Calculated properties

Compound	Symmetry	System	Method	Remark	Result
cassiterite (tin dioxide)	-	substitutional Na impurity at the Sn site, defects of charge -3 at 1×10²⁰ cm⁻³, no scattering by free electrons or holes, mean over crystal directions	PBEsol (partly with r2SCAN force constants) + T-matrix and Boltzmann transport	the same calculation in r2SCAN missed its lab check on dopants that give free carriers; the defect's scattering is probably a little low; the change in the bonds probably reaches beyond the atoms calculated	suppression of the phonon thermal conductivity at 300 K 30 %; extra thermal resistivity at T = 300 K 11 m K/kW
dissociative ionization of gaseous TiCl4(AsH3) into TiCl3(AsH3) + Cl⁺ + 2 e⁻ by electron impact	-	-	r2SCAN-D4//ωB97X-D3(BJ)	not checked against measurements	thermodynamic threshold energy at 0 K 16.73 eV
tetragonal MgRuSn4	#140	crystal structure from r2SCAN	PBEsol + Boltzmann transport with a constant mean free path	the same calculation in r2SCAN missed its lab check; the mean Hall coefficient's sign depends on the scattering that is assumed; so anisotropic that a polycrystal's value can lie far from the mean	low-field Hall coefficient R_0 for H ∥ a at T = 295 K -15.7 ×10⁻¹⁰ m³/C; low-field ordinary Hall coeff. (295 K, B ∥ c, n-type negative) -25.4 ×10⁻¹⁰ m³/C; orientation-averaged normal Hall coefficient at 295 K (low field, negative for n-type conduction) -18.9 ×10⁻¹⁰ m³/C
bare Ru(0001)	-	reaction Ru(EtCp)(NC4H4) → Ru(EtCp)* + NC4H4* (Ru(EtCp)(NC4H4) = (ethylcyclopentadienyl)(pyrrolyl)ruthenium) at a full inhibitor layer of acetylacetone (enol) (bound by Hacac → C5H7O2* + ½ H2; 2.5 per nm²), less one molecule per cell,, 1.57 nm² cell, gas at 10 Pa	transition-state theory on optB88-vdW//r2SCAN+rVV10	not checked against measurements; the inhibitors move aside, over an unknown barrier; the product can fall back, so it assumes a further step that takes 1 s; with estimated vibrations	log10(net TOF / s⁻¹) at 150 °C, without competing reactions 3.8; log10(net TOF / s⁻¹) at 250 °C, without competing reactions 2.7; log10(net TOF / s⁻¹) at 350 °C, without competing reactions 0.2
porous organosilicate glass (SiCOH) with a CH3:Si ratio of 2:3 (Si27C18O45H54 model)	-	one Ar atom, diffusion bottleneck in a single cell, its center 2.94 Å from the closest atom of the guest-free glass, closest contact d(Ar–H) = 2.98 Å	rev-vdW-DF2 on r2SCAN+rVV10 geometries	not checked against measurements; the glass is a bond-switching model	activation energy of permeability (peak of the lowest-barrier path across the glass, gas-phase reference) -0.13 eV; E_a for diffusion (highest transition state on the easiest route through the glass vs. the most stable site) 0.07 eV
Si2ON2	Cmc21	Au on Si's site	DD-RSH-CAM	spin-orbit coupling matters here, and is left out; less sure for a partly filled d or f shell; the carriers may be the host's own; a charge may not be stable; the host's gap may be too wide	ε(3+/+) − E_v 0.74 eV; E_c − ε(3+/+) 7.36 eV
gaseous SnFI3	-	name: fluorotriiodotin	ωB97M-V//ωB97X-D3(BJ)	-	E(cation, optimized) − E(cation, neutral geometry) -0.58 eV; energy of the relaxed anion relative to the anion at the neutral geometry -1.07 eV
antipolar orthorhombic (Pbca) ZrO2 with Sn on 6.25% of cation sites and uncompensated O vacancies on 1.56% of O sites	-	fully relaxed Zr30Sn2O63 supercell, one special quasi-random structure	DFT (PBEsol)	not checked against measurements	ΔE relative to the polar Pca2_1 phase -5.8 meV per formula unit
H2 adsorbed on Mo(110) already carrying 8.9 Cl adatoms per square nanometre	-	slab cell with a surface area of 1.12 nm²	r2SCAN+rVV10//rev-vdW-DF2	the same calculation in rev-vdW-DF2 missed its lab check on clean surfaces	adsorption energy E_ads (negative = bound) -0.05 eV
amorphous Ga2O3 with one O atom replaced by F	-	O site, d(Ga–O) = 1.82, 1.87, 2.16 Å in the defect-free cell	hybrid DFT (HSE06)	a learned potential made the glass; not checked against measurements; one site in one model	E_c − ε(+/-) -0.01 eV
Ge monolayer on Si(001)-(2×1), bare except at the reaction site	-	reaction SiCl3* → SiCl2* + Cl* (decomposition of an adsorbed fragment; the group's Cl moves to a surface Ge atom that is two bonds from its site, and its Si atom bonds to a surface Ge atom that is two bonds from its site) at the two atoms of one dimer (Ge-SiCl3 and Ge-Cl), in-plane supercell area 2.36 nm²	r2SCAN+rVV10	a state with two lone dangling bonds may have a lower, spin-polarized form	Cl-Ge bond length of the newly formed bond in the product 2.18 Å; Si-Ge bond length of the newly formed bond in the product 2.46 Å
zinc-blende InP	F-43m	Ti on In's site, charge +1, no free-carrier scattering	r2SCAN + T-matrix and Boltzmann transport	this method missed its lab check on dopants that give free carriers; the defect's scattering is probably a little low	defect concentration for a 10% reduction in lattice thermal conductivity at 300 K 5.4e+18 cm⁻³; defect concentration for a 50% reduction in lattice thermal conductivity at 300 K 7e+19 cm⁻³